AM05 run on tetragonal CoIn3 (P4_2/mnm, No. 136) finished: density of states within about 0.4 eV of the Fermi level = 0.443 states/eV per atom
DFT-PBE run on Sr2ZrRuO6 (P4/mcc) finished: density of states within about 0.4 eV of the Fermi level = 0.272 states/eV per atom, spin polarisation near the Fermi level = -52.16 %, largest spin moment on one atom = 1.402 μB, energy relative to the I4/m order = 20.92 meV/atom